Simulation summary

tetragonal Rb₅AuI₄ (I4/mmm, tetragonal) | HSE06 hybrid DFT | calculated VBM–CBM gap: 3.52 eV